Calculated properties

| formula | symmetry | case | method | remark | heat of formation [eV/atom] | experiment |
|---|---|---|---|---|---|---|
| La2PtAuGe4 | #2 | - | PET-MAD-S 1.6 (machine-learned potential) | - | -0.8 | - |
| Y3Zn2Al3 | Cmcm | - | vdW-DF-cx | doubtful: it includes the strain energy of another functional's geometry | -0.5 | - |
| Mg2SbAsTe4Br2 | #8 | - | GGA-PBEsol | - | -0.6 | - |
| PtCoRh4Al6 | #38 | - | HSE06 hybrid DFT | doubtful: it includes the strain energy of another functional's geometry | -1.1 | - |
| Sc4Ge2O | #139 | - | GGA-PBEsol | - | -1.5 | - |
| HfTa2Si2 | #127 | - | HSE06 hybrid DFT | - | -0.8 | - |
| CdZnHg2STe3 | #38 | - | GGA-PBEsol | - | -0.3 | - |
| K2HfH4F2 | Amm2 | - | HSE06 hybrid DFT | doubtful: it includes the strain energy of another functional's geometry | -1.4 | - |
| SnZnS2 | #8 | isolated sheet, 1-layer-thick film | DFT-LDA | - | -0.4 | - |
| InGeBr3 | #148 | - | HSE06 hybrid DFT | doubtful: it includes the strain energy of another functional's geometry | -0.6 | - |
| Mg3La3PdIn2 | #189 | - | GGA-PBEsol | - | -0.5 | - |
| Ca2Pb4Te2Se3S | Pmmm | - | DFT-LDA | doubtful: it includes the strain energy of another functional's geometry | -0.9 | - |
| ZrAu | P4/nmm | - | r²SCAN+SOC | doubtful: it includes the strain energy of another functional's geometry | -0.6 | - |
| TaPtGe | #62 | - | GGA-PBEsol | - | -0.5 | - |
| HfSeTe | #216 | - | MS2 | doubtful: it includes the strain energy of another functional's geometry | -1.1 | - |
| ZrPt2S2Se4 | #8 | - | r²SCAN+rVV10 | doubtful: it includes the strain energy of another functional's geometry | -0.8 | - |
| tetragonal Zn3P2 | - | - | SCAN+rVV10 | doubtful: it includes the strain energy of another functional's geometry | -0.2 | formation enthalpy = -159 kJ/mol (298 K, relative to white phosphorus) |
| In2GaAlN2P2 | Pm | - | PET-OMAD-S (machine-learned potential) | - | -0.2 | - |
| Li2TlMnBr6 | #2 | - | DFT-LDA | doubtful: it includes the strain energy of another functional's geometry | -1.3 | - |
| ordered Zr0.75Ti0.25N | #139 | - | vdW-DF2 | doubtful: it includes the strain energy of another functional's geometry | -1.6 | - |
| Hf4CoBi2 | I4/mcm | - | HSE06 hybrid DFT | doubtful: it includes the strain energy of another functional's geometry | -0.3 | - |
| Ni3Si4 | C2/m | - | GGA-PBEsol | - | -0.5 | - |
| La3YZn3Ga | #160 | - | r2SCAN meta-GGA | - | -0.4 | - |
| Ir8Ni3 | C2/m | - | MACE-MPA-0 (machine-learned potential) | - | 0.0 | - |